Simulation summary

Within HSE06 on r2SCAN+rVV10 geometries, an unsupported (100) nanosheet comprising 6 cationic layers of m-ZrO2 (P21/c) (HCl adsorbed on both faces, 2 per 28 Å² on each) (remark: not checked against measurements; sensitive to the arrangement of H; the k-mesh can miss a band edge) is found to have a mean IE of the two faces of 8.60 eV, an average electron affinity (EA) of the top and bottom surfaces of 4.04 eV and a theoretical band gap (counting any surface states) of 4.56 eV.
Within HSE06 on r2SCAN+rVV10 geometries, an isolated slab with 4 metal-atom layers built from bulk P42/nmc Hf0.5Zr0.5O2 in the (110) orientation (indexed with a = 3.6 Å, b = 3.6 Å, c = 5.2 Å, alternating Hf/Zr planes, unpassivated, symmetry imposed) (remark: not checked against measurements; keeps its phase only while its symmetry is held; the k-mesh can miss a band edge) is found to have a mean IE of the two faces of 8.12 eV, an average electron affinity (EA) of the top and bottom surfaces of 3.52 eV and a theoretical band gap (counting any surface states) of 4.60 eV.